According to r2SCAN meta-GGA, an excess Ti atom in non-crystalline Pd₈₀Si₂₀ (largest-void insertion with ionic relaxation, mean of the per-site values) (remark: a learned potential made the glass) has a net Bader charge on Ti in the relaxed resting position of 1.57 e, a V_Bader(Ti) at the energy minimum of 9.2 Å3, a Ti magnetic moment at the energy minimum of 0 μ_B and a dNN of Ti at its relaxed site of 2.42 Å.
According to rev-vdW-DF2 on r2SCAN+rVV10 geometries, the reaction Si-Si + CH3OH → Si-OCH3 + H-Si of one molecule with one Si-Si bond in silicon (amorphous, hydrogenated, 10 at.% H, cell formula H₁₂Si₁₀₈) (cleaving one typical 2.38 Å bond, attacked Si 4-fold and leaving Si 4-fold coordinated by Si, angles to the bond at the leaving atom 96°, 110° and 131°) (remark: barely checked against measurements; a learned potential made the glass; other bonds change too; some cells of the glass have a lower form; probably about 0.2 eV too low, to judge by coupled cluster on molecules; the highest of 2 saddles) has a transition-state energy relative to the gas-phase molecule and pristine glass of 2.62 eV.
At the DD-PBE0 on HSE06 geometries level, an As_N-Sc_Ga pair in gallium nitride (GaN) (charge +2, spin 1, about Cs symmetry, nucleus: As with 3 Ga at 2.39 to 2.41 Å and 1 Sc at 2.52 Å, part of the defect and with the most spin) shows a CQ(⁷⁵As) of -264 MHz and a net unpaired spin inside the atomic Voronoi polyhedron of 0.777 electrons.
According to r2SCAN molecular dynamics, the recoil ejection of SiCl3 from the surface of Si(111), with one H on each top Si atom, then modified (added HCl: 5.2 per nm²) (kick along the outward normal to the group SiCl3 as a whole, which has 1 Si-Si bond to the surface and whose Si lies 1.72 Å below the highest atom, 1.15 nm² cell at 0 K, one trajectory after a recoil of 6.102 eV, the departing fragment being the kicked atoms with any ligands that hung on them, less any that have broken away) has a maximum decelerating force on the outgoing fragment of 1.98 eV/Å and a rise of the departing fragment at the greatest force of 1.88 Å.
According to rev-vdW-DF2, AlCl₃ adsorbed on the Al/Sc-terminated (111) surface of Al₃Sc precovered with Al at 16.4 nm⁻² (simulation cell of 1.16 nm² in the surface plane) (remark: this method missed its lab check on clean surfaces; the surface itself rearranges; an adsorbed state may be short-lived) has an adsorbate binding energy (negative = attractive) of -1.84 eV and a weakening of adsorption relative to the clean surface (positive if weaker) of -0.04 eV.
At the HSE06 on r2SCAN geometries level, Fd-3m diamond containing 1.4×10²¹ cm⁻³ of substitutional As (0.781% of all C sites) (periodic dopants in charge state q = 0, undoped lattice parameters from r2SCAN, w/o SOC) (remark: not checked against measurements) shows an electron Fermi energy (EF − Ec) from the unperturbed host band structure at the same carrier concentration of 0.278 eV and a rigid-band density of states at the Fermi level of the undoped host at the same electron concentration of 7.8e+21 per eV per cm³.
According to rev-vdW-DF2, a single Pt adatom on diamond(111) passivated by one H per top-layer C atom (remark: the same calculation in r2SCAN+rVV10 missed its lab check on barriers; it has partly or wholly broken a bond of the surface) has a lowest hopping diffusion barrier of 1.568 eV.
At the optB88-vdW//rev-vdW-DF2 level, the reaction CH3C(CH)O* → CH2C(CH)O* + H* on Al/Cu-terminated η2-CuAl(001) (axes b < c < a) (remark: not checked against measurements) shows a surface reaction energy ΔE, each adsorbate in its own cell of 0.30 eV.